Relaxed structures from a DFT study of the recoil ejection of HCl from the surface of a rearranged form of amorphous SiO2 with free OH, then modified (added HCl: 2.8 per nm²)

They can include metastable forms, forms that only their symmetry keeps from distorting, and reference structures, such as a clean host or a free molecule. Many lattices were held, and may come from another functional. Learned potentials proposed many of the starting structures, and made any amorphous part.

A slab (4 Cl, 12 H, 58 O and 29 Si atoms), relaxed in r2SCAN with the first 34 atoms held:
103
Lattice="12.0481 0 0 -0.1842 12.0409 0 0 0 25.3" pbc="T T F"
H 6.495 8.504 2
H 1.397 2.37 2.221
H 5.891 4.253 2.189
H 11.44 11.547 2.236
O 0.269 11.591 2.618
O 0.771 2.226 2.933
O 8.161 3.645 3.092
H 10.633 4.226 3.212
Si 6.606 3.958 3.436
Si 6.571 8.685 3.449
Si 0.771 0.764 3.654
O 7.192 10.182 3.744
H 2.94 4.14 3.884
Si 9.444 3.98 4.027
O 5.941 2.668 4.147
O 7.549 7.546 4.092
O 5.076 8.57 4.086
O 2.237 0.405 4.21
O 6.488 5.182 4.481
O 9.145 0.083 4.704
O 11.695 0.874 4.784
O 9.067 5.368 4.81
O 3.884 10.753 4.875
O 9.703 2.679 4.951
Si 7.654 6.183 4.968
Si 7.948 10.878 5
Si 3.326 0.06 5.347
Si 10.2 1.178 5.301
Si 4.285 9.267 5.312
O 8.806 9.659 5.647
O 2.968 8.441 5.835
O 6.863 11.426 6.101
O 5.329 9.28 6.562
O 2.308 11.819 6.685
Si 2.925 4.295 5.345
O 4.458 1.168 5.649
Si 5.303 2.539 5.621
O 2.878 5.88 5.561
O 4.308 3.746 5.972
O 1.735 3.551 6.173
O 7.444 6.441 6.547
Si 2.853 7.051 6.647
O 6.525 2.695 6.654
O 10.24 1.053 6.919
Si 9.297 9.585 7.182
O 10.822 10.038 7.371
O 1.465 6.924 7.465
O 11.69 3.09 7.622
O 4.197 7.033 7.574
O 8.989 3.248 7.691
Si 1.248 3.252 7.698
O 9.102 8.105 7.735
Si 7.144 11.593 7.707
Si 10.322 2.315 7.941
Si 7.51 2.598 7.903
Si 5.103 8.351 7.92
Si 7.879 7.077 7.967
O 7.818 1.028 8.114
O 8.356 10.581 8.067
Si 2.033 0.255 8.163
O 1.987 1.895 8.251
O 6.542 7.857 8.5
O 0.346 11.8 8.462
O 1.513 4.564 8.643
O 11.303 5.973 8.721
Si 0.883 6.078 8.728
Si 11.536 10.473 8.759
O 5.937 11.336 8.753
O 8.565 6.019 8.986
O 4.217 9.206 8.954
O 6.814 3.181 9.24
O 0.41 9.249 9.247
O 2.805 11.523 9.225
O 10.317 1.888 9.508
Si 10.013 5.826 9.716
H 9.533 10.961 9.657
O 10.439 10.748 9.934
O 1.364 6.924 10.04
Si 3.488 10.235 9.965
O 10.024 4.357 10.389
Si 5.966 11.574 10.39
Si 1.104 8.475 10.489
O 6.162 1.104 10.741
Si 6.845 2.564 10.747
Si 9.902 2.803 10.793
O 2.435 9.34 10.821
O 10.179 6.939 10.873
O 4.621 10.861 10.941
O 7.298 10.92 11.051
O 8.387 2.443 11.233
H 7.225 9.968 11.294
O 0.121 8.45 11.775
H 10.245 11.079 11.763
Cl 5.823 3.777 11.974
Cl 7.049 8.008 12.084
Si 10.865 7.574 12.193
Cl 11.136 2.363 12.314
H 8.854 11.248 12.373
H 8.321 8.186 12.542
O 9.767 11.008 12.612
O 9.766 8.502 12.932
H 9.804 9.531 12.864
Cl 11.419 6.081 13.438
